| Compound | Space group | Case | Theory | Remark | Result |
|---|---|---|---|---|---|
| antiperovskite Sc3AlC | - | - | LDA | - | cell volume per atom 17 Å³/atom |
| Cs2H2FBr3 | Fmm2 | on the lattice of Cs2H2FCl3 | r2SCAN | without LO-TO splitting | maximum zone-center phonon frequency (no LO-TO splitting) 2963 cm-1 |
| GeN | Pnnm | - | LDA | - | cell volume per atom 14 Å³/atom |
| ScInGaN3 | P3m1 | at 6 GPa | PBEsol | - | cell volume per atom 11 Å³/atom |